Calculated properties

Task: estimate the r2SCAN result for Ti4N3 [Cmmm] (-0.75% uniaxial strain along [010]).
Answer: longest distance from Ti to its first shell of neighbours 2.119 Å and mean transverse strain 0.248 %

Q: What does r2SCAN give for orthorhombic titanium nickel germanide (TiNiGe) [Pnma] (-0.75% biaxial strain in the (001) plane)?
A: The longest distance from Ti to its first shell of neighbours is 2.977 Å and the strain normal to the (001) plane is 0.567 %.

Q: What does r2SCAN give for C54 TiSi2 [Fddd]?
A: The longest distance from Ti to its first shell of neighbours is 2.775 Å.

Q: What does r2SCAN give for orthorhombic ordered Be₂Zr₀.₅Ti₀.₅ [Immm] (-0.5% biaxial strain in the (001) plane)?
A: The longest distance from Ti to its first shell of neighbours is 3.051 Å and the strain normal to the (001) plane is 0.233 %.

Task: estimate the r2SCAN result for Ti5Ga [Cmmm] (+2% uniaxial strain along [001]).
Answer: longest distance from Ti to its first shell of neighbours 2.905 Å

Q: What does r2SCAN give for orthorhombic Ti₃Mn intermetallic [Immm] (at 1.5 GPa)?
A: The longest distance from Ti to its first shell of neighbours is 3.037 Å and the change in volume is -1.018 %.

Q: What does r2SCAN give for monoclinic potassium lanthanum titanium oxide (KLaTi₂O₆) [C2/m] (-1% uniaxial strain along [010])?
A: The longest distance from Ti to its first shell of neighbours is 1.959 Å and the mean transverse strain is 0.222 %.